formula; case; theory; remark; ¹⁷O quadrupolar coupling constant C_Q [MHz]; quadrupolar asymmetry
non-crystalline In-Ga oxide of metal composition In:Ga = 1:1; "O atom (bonded to 3 Ga; 2.79 Å from the defect) at an O vacancy holding one H (charge +1; as H on metal; the missing O was bonded to 1 In and 2 Ga; nearest metals Ga at 1.8 Å, In at 2.0 Å, Ga at 2.7 Å, Ga at 3.0 Å and In at 3.2 Å)"; r2SCAN meta-GGA; "such values missed their lab check; a learned potential made the glass"; 6.07; 0.60